Simulation summary

formula, symmetry, case, theory, density of states within about 0.2 eV of the Fermi level [states/eV per atom], energy relative to the unstrained cell [meV/atom], "uniaxial stress, positive in tension [GPa]"
Si3GeSn2, Imm2, "+1.6% uniaxial strain along [001], other dimensions held", SCAN, 0.052, 2.352, 1.807